- ordered AgTe0.5S0.5 in Cmc2_1, (110)-oriented surface, 4.1 Å thick layer: sX-LDA (remark: doubtful: this k-mesh is coarse for a metal) IP 5.82 eV
- AlAsSiS in P3m1, isolated sheet, 1-layer: HSE06+D3 (remark: doubtful) IP 6.24 eV
- Mg2GeO4 in Fddd, (001)-oriented surface, 5.4 Å thick layer: HISS IP 8.28 eV
- TeSe in P2_12_12_1, (001)-oriented surface, 5.6 Å thick layer: DFT-LDA IP 4.77 eV
- CdAt2 in R-3m, isolated sheet, 4 monolayers: HSE06+D3 IP 6.35 eV
- BaAuGa in P2_13, (001)-oriented surface, 6.9 Å thick layer: r2SCAN meta-GGA IP 2.83 eV
- PbS2 in Pa-3, (001)-oriented surface, 10.3 Å thick layer: DFT (PBEsol) IP 4.18 eV
- ordered GaP0.6As0.4 in Imm2, (010)-oriented surface, 9.8 Å thick layer: DFT (PBEsol) IP 5.17 eV